Simulation summary

a-InGaZnO$_4$, O atom (of a hydroxyl; neighbours Ga at 1.92 Å (which has 4 O), In at 2.22 Å (6 O); H at 0.975 Å; 0.97 Å from the defect) at interstitial H (charge -1; as a hydroxyl; nearest metals Ga at 2.4 Å, Zn at 2.7 Å, In at 2.7 Å, Ga at 2.9 Å and Ga at 3.0 Å) / LAK ΔSCF on r2SCAN geometries (remark: a learned potential made the glass; metals trap two of the electrons, and in HSE06 such forms are almost never as stable as charge +1; includes a lasting rearrangement of the glass; without the cell's charged background, about 0.2 eV higher per unit of positive charge) / core-electron binding energy shift ΔCEBE of O 1s from the O mean in the defect-free film 1.66 eV